DFT results

Task: estimate the HSE06 result for the Hf-Ti pair (Hf<sub>Al</sub>–Ti<sub>Al</sub>) in w-aluminium nitride (charge -1, spin 3/2, about C1 symmetry, nucleus: Al with 4 N at 1.82 to 1.91 Å, 3.12 Å from the atom with the most spin) (remark: the ground state is unsure; the isotropic part lacks core polarization).
Answer: aluminum-27 A-tensor principal value closest to zero 11.1 MHz, intermediate-magnitude principal value of the ²⁷Al hyperfine tensor 11.6 MHz and largest-magnitude principal value of the ²⁷Al hyperfine tensor 13.5 MHz